## CdB2O4 (Aea2)
r2SCANh results
average volume per atom: 11 Å3/atom

## Li3P6Ru6Zn2 (I4mm, no. 107)
r2SCAN meta-GGA results
average volume per atom: 15 Å3/atom